Ni on Hf's site in monoclinic HfO2 [P21/c] (net spin 2 μB at charge 0 and 1 μB at charge -1) was studied in DFT (r2SCAN) (remark: the spin is unsure; the host also self-traps holes; such energies were too low in their lab check), where its vertical hole photoionization energy of the defect in charge state 0 equals 1.38 eV.